First-principles data

BiOBr(001)/SrCN2(11-20) interface
functional: r²SCAN+rVV10 with HSE06 band edges
remark: this method missed its lab check
conduction band offset ΔE_c (positive if lower in SrCN2): -4.39 eV

BaF2(111)/GeSb2Te4(0001) interface
functional: r²SCAN+rVV10 with HSE06 band edges
remark: this method missed its lab check
conduction band offset ΔE_c (positive if lower in GeSb2Te4): 4.25 eV

PbI2(0001) [4H polytype]/InSe(0001) (P-6m2) interface
functional: r²SCAN+rVV10 with HSE06 band edges
remark: this method missed its lab check
conduction band offset ΔE_c (positive if lower in InSe): 0.09 eV

Bi2S3(100)/AlAs(110) interface
functional: r²SCAN+rVV10 with HSE06 band edges
conduction band offset ΔE_c (positive if lower in AlAs): -1.69 eV

SiGe(110)/BiI3(01-12) interface
functional: r²SCAN+rVV10 with HSE06 band edges
remark: this method missed its lab check
conduction band offset ΔE_c (positive if lower in BiI3): 0.64 eV

PbBr2(001)/InS(010) interface
functional: r²SCAN+rVV10 with HSE06 band edges
remark: this method missed its lab check
conduction band offset ΔE_c (positive if lower in InS): 0.28 eV

I4/mmm Bi2O2Se(103) on Amm2 BaTiO3(010)
functional: r²SCAN+rVV10 with HSE06 band edges
remark: this method missed its lab check
conduction band offset ΔE_c (positive if lower in BaTiO3): -0.95 eV

TlI(001)/P(010) interface
functional: r²SCAN+rVV10 with HSE06 band edges
remark: this method missed its lab check
conduction band offset ΔE_c (positive if lower in P): 0.81 eV

hexagonal MoS2(0001)/BiS2(110) interface
functional: r²SCAN+rVV10 with HSE06 band edges
remark: this method missed its lab check
conduction band offset ΔE_c (positive if lower in BiS2): -0.07 eV

PbS(110)/YAlO3(100) interface
functional: r²SCAN+rVV10 with HSE06 band edges
remark: this method missed its lab check
conduction band offset ΔE_c (positive if lower in YAlO3): -3.81 eV

Bi2O2Te(101)/RbHoS2(11-20) interface
functional: r²SCAN+rVV10 with HSE06 band edges
remark: 4f levels left out
conduction band offset ΔE_c (positive if lower in RbHoS2): -2.40 eV

RbO(011)/PbI2(0001) [4H polytype] interface
functional: r²SCAN+rVV10 with HSE06 band edges
remark: this method missed its lab check
conduction band offset ΔE_c (positive if lower in PbI2): 3.53 eV

Cu2HgSiS4(010)/GeSb2Te4(0001) interface
functional: r²SCAN+rVV10 with HSE06 band edges
remark: this method missed its lab check
conduction band offset ΔE_c (positive if lower in GeSb2Te4): 0.23 eV

PbClF(001)/MgO(100) interface
functional: r²SCAN+rVV10 with HSE06 band edges
remark: this method missed its lab check
conduction band offset ΔE_c (positive if lower in MgO): -4.34 eV

Ga2AsP(001) [zincblende (100)]/Bi2O3(10-1) interface
functional: r²SCAN+rVV10 with HSE06 band edges
conduction band offset ΔE_c (positive if lower in Bi2O3): 0.68 eV

NaErS2(0001)/CaMg2Bi2(0001) interface
functional: r²SCAN+rVV10 with HSE06 band edges
remark: 4f levels left out; this method missed its lab check
conduction band offset ΔE_c (positive if lower in CaMg2Bi2): -0.29 eV

PbSe(110)/Dy2O3(110) interface
functional: r²SCAN+rVV10 with HSE06 band edges
remark: 4f levels left out; this method missed its lab check
conduction band offset ΔE_c (positive if lower in Dy2O3): -2.97 eV